DFT results

crystal & space group & method & ΔE$_{mix}$ vs. C2/c SrGa$_{4}$S$_{7}$ and C2/c SrAl$_{4}$S$_{7}$ [meV/atom] \\
\hline
Ga$_{5}$Al$_{3}$Sr$_{2}$S$_{14}$ & P1, #1 & r2SCAN+rVV10 & 0.678 \\